First-principles data

O impurity at the bcc-Mo Σ13(431)[-111] STGB, solute at its minimum-energy site, area per solute 1.01 nm² by r²SCAN => distance from the O solute to the nearest Mo atom 2.06 Å, Bader charge on the O solute atom -1.24 e, Voronoi cell volume of the O solute 11.7 Å³